Relaxed structures from a DFT study of N on C's site at the Lomer edge dislocation in C (Fd-3m)

They can include metastable forms and reference structures, such as a clean host or a free molecule. Learned potentials proposed many of the starting structures, and made any amorphous part.

The defect in the dipole's cell (C559N, charge +1), relaxed in r2SCAN:
560
Lattice="12.608 -12.6352 -1.2587 12.6073 12.6352 1.2585 0 0 10.0687" pbc="T T T"
C 12.609 -11.272 0
C 13.982 -10.378 0
C 11.472 -10.334 0
C 12.908 -7.666 0
C 15.446 -7.687 -0.001
C 7.975 -7.57 -0.001
C 10.435 -7.632 -0.001
C 11.686 -6.758 -0.001
C 14.19 -6.77 -0.001
C 16.753 -6.78 -0.001
C 6.722 -6.736 -0.001
C 9.222 -6.742 -0.001
C 5.482 -4.231 -0.001
C 7.962 -4.231 -0.001
C 10.397 -4.133 0
C 12.863 -4.07 0
C 15.409 -4.032 -0.001
C 18.02 -3.97 -0.011
C 20.659 -3.982 -0.002
C 6.722 -3.433 -0.001
C 4.311 -3.304 0
C 9.133 -3.304 -0.001
C 11.555 -3.19 0
C 14.058 -3.146 0
C 16.644 -3.083 0.001
C 22.025 -3.092 0.002
C 19.357 -3.017 -0.011
C 5.922 -0.848 -0.001
C 7.52 -0.848 -0.001
C 0.986 -0.472 0
C 3.497 -0.545 -0.001
C 9.945 -0.545 0
C 12.454 -0.47 0
C 14.979 -0.416 0.002
C 23.671 -0.423 0
C 17.582 -0.301 0.002
C 21.062 -0.315 0.001
C 19.342 -2.069 1.239
C 12.468 -12.16 1.258
C 14.066 -9.484 1.258
C 11.56 -9.443 1.258
C 12.868 -8.562 1.258
C 15.414 -8.599 1.258
C 10.399 -8.503 1.258
C 6.722 -5.901 1.258
C 9.222 -5.895 1.258
C 11.685 -5.875 1.258
C 14.189 -5.861 1.258
C 16.753 -5.85 1.256
C 19.333 -5.847 1.257
C 5.469 -5.067 1.258
C 7.975 -5.067 1.258
C 10.434 -5.003 1.258
C 12.907 -4.966 1.258
C 15.445 -4.944 1.258
C 18.039 -4.901 1.257
C 6.722 -2.625 1.258
C 4.377 -2.438 1.258
C 9.066 -2.438 1.258
C 11.464 -2.297 1.258
C 13.973 -2.252 1.258
C 16.578 -2.183 1.258
C 22.085 -2.186 1.259
C 5.636 -1.674 1.258
C 7.807 -1.675 1.258
C 3.316 -1.433 1.258
C 10.127 -1.433 1.258
C 12.599 -1.358 1.258
C 15.131 -1.305 1.259
C 23.526 -1.308 1.259
C 17.764 -1.189 1.251
C 20.892 -1.193 1.255
C 5.168 1.19 1.258
C 8.274 1.19 1.258
C 2.535 1.312 1.258
C 10.907 1.312 1.259
C 13.438 1.367 1.26
C 15.91 1.444 1.261
C 22.742 1.436 1.259
C 18.239 1.674 1.257
C 20.414 1.67 1.256
C 6.721 2.075 1.258
C 3.976 2.186 1.258
C 9.466 2.186 1.258
C 12.067 2.258 1.259
C 14.574 2.307 1.26
C 16.98 2.441 1.258
C 21.675 2.437 1.257
C 19.328 2.621 1.255
C 5.427 4.906 1.258
C 8.018 4.905 1.258
C 10.607 4.947 1.258
C 13.143 4.971 1.259
C 15.616 5.005 1.258
C 18.076 5.067 1.258
C 6.723 5.847 1.258
C 9.301 5.852 1.258
C 11.862 5.865 1.258
C 14.365 5.878 1.258
C 16.829 5.895 1.258
C 15.655 8.503 1.258
C 10.648 8.6 1.259
C 13.19 8.565 1.258
C 14.497 9.445 1.258
C 11.995 9.487 1.259
C 12.608 -11.273 2.517
C 13.981 -10.379 2.516
C 11.47 -10.336 2.517
C 12.909 -7.665 2.516
C 15.447 -7.686 2.516
C 7.975 -7.57 2.516
C 10.435 -7.633 2.517
C 11.686 -6.759 2.517
C 14.19 -6.769 2.516
C 16.754 -6.779 2.516
C 6.722 -6.736 2.517
C 9.222 -6.742 2.516
C 5.482 -4.231 2.517
C 7.962 -4.231 2.517
C 10.397 -4.132 2.517
C 12.864 -4.07 2.517
C 15.411 -4.031 2.516
C 18.019 -3.967 2.514
C 20.647 -3.971 2.515
C 6.722 -3.433 2.517
C 4.31 -3.304 2.517
C 9.133 -3.304 2.517
C 11.556 -3.19 2.517
C 14.061 -3.147 2.517
C 16.648 -3.087 2.516
C 22.015 -3.09 2.517
C 19.333 -2.999 2.51
C 5.922 -0.847 2.517
C 7.521 -0.848 2.517
C 0.983 -0.472 2.517
C 3.496 -0.545 2.517
C 9.947 -0.545 2.517
C 12.459 -0.471 2.517
C 14.993 -0.422 2.517
C 23.664 -0.424 2.517
C 17.604 -0.311 2.514
C 21.054 -0.313 2.516
C 5 0.312 2.517
C 8.443 0.312 2.517
C 2.394 0.427 2.517
C 11.048 0.427 2.517
C 13.581 0.477 2.517
C 22.561 0.546 2.516
C 16.094 0.55 2.516
C 18.527 0.846 2.515
C 20.128 0.845 2.515
C 6.722 3 2.517
C 4.042 3.091 2.517
C 9.401 3.09 2.517
C 11.984 3.152 2.517
C 14.489 3.196 2.518
C 16.915 3.306 2.517
C 21.741 3.303 2.516
C 19.329 3.43 2.516
C 5.41 3.973 2.517
C 8.034 3.972 2.517
C 10.638 4.035 2.517
C 13.183 4.075 2.517
C 15.651 4.135 2.517
C 18.088 4.23 2.516
C 20.57 4.229 2.516
C 16.829 6.741 2.517
C 9.303 6.781 2.517
C 11.864 6.773 2.517
C 14.367 6.761 2.517
C 15.618 7.633 2.517
C 8.023 7.727 2.518
C 10.61 7.688 2.518
C 13.146 7.668 2.517
C 14.586 10.338 2.517
C 12.078 10.382 2.517
C 13.45 11.276 2.517
C 12.468 -12.16 3.775
C 14.066 -9.483 3.775
C 11.56 -9.443 3.775
C 12.868 -8.562 3.775
C 15.414 -8.599 3.775
C 10.399 -8.503 3.775
C 6.722 -5.901 3.775
C 9.222 -5.895 3.775
C 11.685 -5.875 3.775
C 14.19 -5.861 3.775
C 16.754 -5.849 3.775
C 19.331 -5.845 3.775
C 5.469 -5.067 3.775
C 7.975 -5.067 3.775
C 10.434 -5.003 3.775
C 12.907 -4.966 3.775
C 15.445 -4.944 3.775
C 18.037 -4.902 3.775
C 6.722 -2.624 3.775
C 4.377 -2.438 3.775
C 9.067 -2.438 3.775
C 11.465 -2.297 3.775
C 13.976 -2.252 3.775
C 16.581 -2.183 3.775
C 22.08 -2.185 3.775
C 19.334 -2.071 3.775
C 5.636 -1.674 3.775
C 7.807 -1.675 3.775
C 3.315 -1.433 3.775
C 10.128 -1.433 3.775
C 12.601 -1.359 3.775
C 15.136 -1.307 3.775
C 23.523 -1.309 3.775
C 17.772 -1.188 3.775
C 20.887 -1.19 3.775
C 5.168 1.19 3.775
C 8.275 1.19 3.775
C 2.534 1.312 3.775
C 10.908 1.312 3.775
C 13.442 1.364 3.775
C 15.917 1.437 3.775
C 22.739 1.434 3.775
C 18.241 1.674 3.775
C 20.415 1.672 3.775
C 6.721 2.075 3.775
C 3.976 2.186 3.775
C 9.467 2.186 3.775
C 12.069 2.257 3.775
C 14.579 2.302 3.775
C 16.981 2.439 3.775
C 21.675 2.437 3.775
C 19.329 2.622 3.775
C 5.428 4.907 3.775
C 8.017 4.906 3.775
C 10.606 4.948 3.775
C 13.143 4.971 3.775
C 15.616 5.005 3.775
C 18.076 5.066 3.775
C 6.723 5.849 3.775
C 9.3 5.854 3.776
C 11.862 5.865 3.775
C 14.366 5.878 3.775
C 16.829 5.894 3.775
C 15.654 8.503 3.775
C 10.643 8.602 3.776
C 13.188 8.565 3.775
C 14.495 9.445 3.775
C 11.991 9.487 3.775
C 12.609 -11.272 5.033
C 13.982 -10.378 5.033
C 11.472 -10.334 5.033
C 12.909 -7.665 5.033
C 15.447 -7.686 5.034
C 7.975 -7.57 5.034
C 10.435 -7.632 5.034
C 11.686 -6.758 5.034
C 14.19 -6.769 5.034
C 16.754 -6.779 5.034
C 6.722 -6.736 5.034
C 9.223 -6.742 5.034
C 5.482 -4.231 5.034
C 7.962 -4.231 5.034
C 10.397 -4.132 5.034
C 12.864 -4.07 5.034
C 15.411 -4.031 5.034
C 18.019 -3.967 5.036
C 20.647 -3.971 5.035
C 6.722 -3.433 5.034
C 4.31 -3.304 5.034
C 9.133 -3.304 5.034
C 11.556 -3.19 5.033
C 14.061 -3.147 5.033
C 16.648 -3.087 5.034
C 22.015 -3.09 5.033
C 19.333 -2.999 5.04
C 5.922 -0.847 5.034
C 7.521 -0.848 5.034
C 0.983 -0.472 5.034
C 3.496 -0.545 5.034
C 9.947 -0.545 5.034
C 12.459 -0.471 5.033
C 14.993 -0.422 5.033
C 23.664 -0.424 5.033
C 17.604 -0.311 5.036
C 21.054 -0.313 5.034
C 5 0.313 5.034
C 8.443 0.312 5.034
C 2.394 0.427 5.034
C 11.048 0.427 5.033
C 13.581 0.477 5.033
C 22.561 0.546 5.034
C 16.094 0.55 5.034
C 18.527 0.846 5.035
C 20.128 0.845 5.035
C 6.722 3 5.034
C 4.042 3.091 5.034
C 9.401 3.091 5.034
C 11.984 3.152 5.033
C 14.489 3.196 5.032
C 16.915 3.306 5.033
C 21.741 3.303 5.034
C 19.329 3.43 5.034
C 5.41 3.973 5.034
C 8.034 3.973 5.034
C 10.638 4.036 5.033
C 13.183 4.075 5.033
C 15.651 4.135 5.033
C 18.088 4.23 5.034
C 20.57 4.229 5.034
C 16.829 6.742 5.033
C 9.301 6.783 5.034
C 11.863 6.773 5.034
C 14.366 6.761 5.033
C 15.617 7.633 5.034
C 8.019 7.731 5.034
C 10.608 7.69 5.034
C 13.145 7.669 5.034
C 14.585 10.338 5.034
C 12.076 10.382 5.034
C 13.449 11.276 5.034
C 12.473 -12.157 6.291
C 14.066 -9.484 6.292
C 11.56 -9.442 6.292
C 12.868 -8.562 6.292
C 15.414 -8.599 6.292
C 10.399 -8.502 6.292
C 6.722 -5.9 6.292
C 9.222 -5.894 6.292
C 11.685 -5.875 6.292
C 14.189 -5.861 6.292
C 16.753 -5.85 6.294
C 19.333 -5.847 6.293
C 5.469 -5.066 6.292
C 7.975 -5.067 6.292
C 10.434 -5.003 6.292
C 12.907 -4.966 6.292
C 15.445 -4.944 6.292
C 18.039 -4.901 6.293
C 6.722 -2.625 6.292
C 4.377 -2.438 6.292
C 9.066 -2.438 6.292
C 11.464 -2.297 6.292
C 13.973 -2.252 6.292
C 16.578 -2.183 6.292
C 22.085 -2.186 6.291
C 19.342 -2.069 6.311
C 5.636 -1.674 6.292
C 7.807 -1.675 6.292
C 3.316 -1.433 6.292
C 10.127 -1.433 6.292
C 12.599 -1.358 6.292
C 15.131 -1.305 6.291
C 23.526 -1.308 6.291
C 17.764 -1.189 6.299
C 20.892 -1.193 6.295
C 5.168 1.19 6.292
C 8.274 1.19 6.292
C 2.535 1.312 6.292
C 10.907 1.312 6.292
C 13.438 1.367 6.29
C 15.91 1.444 6.289
C 22.742 1.436 6.291
C 18.239 1.674 6.293
C 20.414 1.67 6.294
C 6.721 2.075 6.292
C 3.976 2.187 6.292
C 9.466 2.186 6.292
C 12.067 2.258 6.291
C 14.574 2.307 6.29
C 16.98 2.441 6.292
C 21.675 2.437 6.293
C 19.328 2.621 6.295
C 5.428 4.907 6.292
C 8.017 4.906 6.292
C 10.606 4.948 6.292
C 13.142 4.971 6.291
C 15.615 5.005 6.292
C 18.076 5.067 6.292
C 6.723 5.849 6.292
C 9.3 5.854 6.292
C 11.862 5.865 6.292
C 14.365 5.878 6.292
C 16.829 5.895 6.292
C 15.654 8.503 6.292
C 10.643 8.602 6.292
C 13.188 8.565 6.292
C 14.495 9.445 6.292
C 11.991 9.487 6.292
C 16.644 -3.083 7.549
C 22.025 -3.092 7.548
C 14.979 -0.416 7.548
C 23.671 -0.423 7.55
C 17.582 -0.301 7.548
C 21.062 -0.315 7.549
C 13.571 0.484 7.549
C 16.061 0.573 7.548
C 14.487 3.198 7.549
C 8.023 7.727 7.549
C 10.61 7.688 7.55
C 12.609 -11.272 7.551
C 13.983 -10.378 7.551
C 11.474 -10.332 7.551
C 12.909 -7.665 7.551
C 15.446 -7.687 7.551
C 7.975 -7.569 7.551
C 10.435 -7.632 7.551
C 11.686 -6.758 7.551
C 14.19 -6.769 7.551
C 16.753 -6.78 7.551
C 6.722 -6.735 7.551
C 9.223 -6.741 7.551
C 5.482 -4.231 7.551
C 7.962 -4.231 7.551
C 10.397 -4.132 7.551
C 12.863 -4.07 7.551
C 15.409 -4.032 7.551
C 18.02 -3.97 7.561
C 20.659 -3.982 7.552
C 6.722 -3.433 7.551
C 4.311 -3.304 7.551
C 9.133 -3.304 7.551
C 11.555 -3.19 7.55
C 14.058 -3.146 7.55
C 19.357 -3.017 7.561
C 5.922 -0.848 7.551
C 7.52 -0.848 7.551
C 0.986 -0.472 7.55
C 3.497 -0.545 7.551
C 9.945 -0.545 7.551
C 12.454 -0.47 7.55
C 5 0.312 7.551
C 8.442 0.312 7.551
C 2.395 0.427 7.551
C 11.045 0.428 7.55
C 22.576 0.555 7.551
C 18.519 0.848 7.556
C 20.129 0.841 7.555
C 6.722 2.999 7.551
C 4.042 3.091 7.551
C 9.401 3.09 7.551
C 11.984 3.153 7.55
C 16.914 3.308 7.55
C 21.742 3.304 7.551
C 19.328 3.432 7.551
C 5.41 3.973 7.551
C 8.034 3.972 7.551
C 10.638 4.036 7.55
C 13.182 4.076 7.55
C 15.65 4.136 7.55
C 18.088 4.232 7.551
C 20.57 4.23 7.551
C 16.829 6.742 7.551
C 9.303 6.781 7.55
C 11.864 6.773 7.55
C 14.367 6.761 7.55
C 15.617 7.633 7.551
C 13.146 7.669 7.55
C 14.586 10.338 7.551
C 12.078 10.382 7.55
C 13.45 11.276 7.55
C 12.473 -12.157 8.81
C 14.066 -9.484 8.81
C 11.56 -9.442 8.81
C 12.868 -8.562 8.81
C 15.414 -8.599 8.809
C 10.399 -8.502 8.809
C 6.722 -5.9 8.809
C 9.222 -5.894 8.809
C 11.685 -5.875 8.809
C 14.189 -5.862 8.809
C 16.752 -5.853 8.809
C 19.333 -5.85 8.809
C 5.469 -5.066 8.809
C 7.975 -5.067 8.809
C 10.434 -5.003 8.809
C 12.906 -4.966 8.809
C 15.445 -4.944 8.809
C 18.035 -4.908 8.809
C 6.722 -2.625 8.809
C 4.377 -2.438 8.809
C 9.065 -2.438 8.809
C 11.46 -2.297 8.809
C 13.961 -2.252 8.809
C 16.552 -2.182 8.809
C 22.112 -2.191 8.809
N 19.406 -2.145 8.809
C 5.636 -1.675 8.809
C 7.806 -1.675 8.809
C 3.317 -1.433 8.809
C 10.125 -1.432 8.809
C 12.591 -1.356 8.809
C 15.094 -1.288 8.809
C 23.546 -1.303 8.809
C 21.003 -1.166 8.809
C 17.564 -1.096 8.809
C 5.168 1.19 8.809
C 8.274 1.19 8.809
C 2.535 1.311 8.809
C 10.906 1.312 8.809
C 13.437 1.367 8.809
C 15.905 1.448 8.809
C 22.743 1.438 8.809
C 18.237 1.677 8.809
C 20.414 1.671 8.809
C 6.721 2.075 8.809
C 3.976 2.186 8.809
C 9.466 2.186 8.809
C 12.065 2.26 8.809
C 14.571 2.311 8.809
C 16.977 2.444 8.809
C 21.676 2.437 8.809
C 19.328 2.624 8.809
C 5.427 4.906 8.809
C 8.018 4.905 8.809
C 10.606 4.947 8.809
C 13.142 4.971 8.809
C 15.615 5.006 8.809
C 18.076 5.067 8.809
C 6.723 5.847 8.809
C 9.301 5.852 8.809
C 11.862 5.865 8.809
C 14.365 5.878 8.809
C 16.829 5.895 8.809
C 15.655 8.503 8.809
C 10.648 8.6 8.809
C 13.19 8.565 8.809
C 14.497 9.445 8.809
C 11.995 9.487 8.809
C 5 0.312 10.068
C 8.442 0.312 10.068
C 2.395 0.427 10.068
C 11.045 0.428 10.068
C 13.571 0.484 10.07
C 16.061 0.573 10.071
C 22.576 0.555 10.068
C 18.519 0.848 10.062
C 20.129 0.841 10.063
C 6.722 2.999 10.068
C 4.042 3.091 10.068
C 9.401 3.09 10.068
C 11.984 3.153 10.069
C 14.487 3.198 10.069
C 16.914 3.308 10.068
C 21.742 3.304 10.068
C 19.328 3.432 10.068
C 5.41 3.972 10.068
C 8.034 3.972 10.068
C 10.638 4.035 10.068
C 13.182 4.076 10.069
C 15.65 4.136 10.068
C 18.088 4.232 10.068
C 20.57 4.23 10.068
C 16.829 6.742 10.068
C 9.305 6.778 10.068
C 11.865 6.772 10.068
C 14.367 6.761 10.068
C 15.618 7.633 10.068
C 8.026 7.722 10.068
C 10.611 7.688 10.068
C 13.146 7.668 10.068
C 14.589 10.338 10.068
C 12.087 10.381 10.068
C 13.455 11.277 10.068
